{"compound": "monoclinic PbHgBr4", "space_group": "C2/m", "method": "r2SCAN+rVV10", "hole DOS effective mass [m₀]": 1.5, "N_v at 300 K [cm^-3]": 4.8e+19, "splitting of the top two valence bands [eV]": 0.36}
{"compound": "hexagonal BaPd2Ag3", "space_group": "P6/mmm", "method": "r²SCAN", "Ba 5d PDOS at E_F (states/eV/Ba atom)": 0.32, "Pd 4d PDOS at E_F (states/eV/Pd atom)": 0.14, "Ag 4d PDOS at E_F (states/eV/Ag atom)": 0.036}
{"compound": "hexagonal BiInO2", "space_group": "P63/mmc", "method": "r²SCAN", "daylight transmission at 10 nm thickness [%]": 65, "spectral width of the hyperbolic regime [eV]": 0.98, "avg. Im ε_inter for λ from 800 to 2500 nm": 0.23}
{"compound": "trigonal Cs3H2Br", "space_group": "P-3m1", "method": "r2SCAN+rVV10", "energy above the convex hull [meV per atom]": 32, "cohesion energy [eV/atom]": 2.27, "density [g/cm^3]": 3.67}
{"compound": "tetragonal Ti2NiAl", "space_group": "I4/mmm", "method": "r²SCAN", "density of states at the Fermi level [per eV per atom]": 0.73}
{"compound": "C9H7N3OS", "space_group": "P-1", "method": "r2SCAN+rVV10", "energy above the convex hull [meV per atom]": 208, "cohesion energy [eV/atom]": 5.14, "density [g/cm^3]": 1.59}
{"compound": "monoclinic Li2ZrF6", "space_group": "P21/c", "method": "r2SCAN+SOC", "magnitude of the valence-band spin splitting [meV]": 0.00, "spin-splitting coefficient α_VB [eV Å]": 0.00, "spin-splitting energy ΔE (CB) [meV]": 0.00, "conduction band spin splitting parameter α_c [eV Å]": 0.00}
{"compound": "orthorhombic Ni5PdAl6", "space_group": "Cmmm", "method": "r²SCAN", "λ_dip (reflectance) [nm]": 610, "reflectivity at the dip wavelength [%]": 30}